r²SCAN with semicore states run on low-density non-crystalline InGaZnO4 (mass density 5.53 g/cm³), O atom (bonded to 1 Ga and 3 Zn at 1.92 to 2.00 Å), defect-free, quenched sample 8 (remark: such values missed their lab check; a learned potential made the glass) finished: C_Q(¹⁷O) = -1.44 MHz